First-principles data

Crystal  Space group  System  Method  Remark  CBM effective mass [m0]
S1 Sn2 Te1  Pm  -  PBE  doubtful  0.19
LaScO3  P3m1  at 2 GPa  rSCAN  -  0.99
Bi2 Ca1 Mg2  P-3m1  uniaxial [0001] strain of +3%  LDA  -  0.05
Mo1 O6 W1  Amm2  biaxially strained by -0.8% in the (001) plane  PBEsol  doubtful: the result may have an error that comes from the set-up or the analysis  0.43
Ca1 F2 O2 Zr1  R3m  -  PBEsol  -  1.65
CdPtH6  R-3  at 3 GPa  PBEsol  -  0.40
CaPbTi2O5Te  Amm2  -  r²SCAN  doubtful: the gap is so narrow that the bands may be inverted  0.47
Mo1 S2 Se2 W1  P3m1  -  PBE+D3(BJ)  -  0.52
Pt1 S4 Zr1  P2/m  uniaxial [010] strain of -4.5%  PBE+D3(BJ)  doubtful  0.35
Ge2 O6 Sn1 Zr1  R3m  biaxially strained by -1% in the (10-10) plane  PBEsol  -  0.71
Cd2 S1 Se1  Cm  applied [100]–[010] shear of +4.5%  PBE  -  0.08
IrHf2NbO8  Cmm2  +1.2% uniaxial strain along [100]  LDA  doubtful  0.61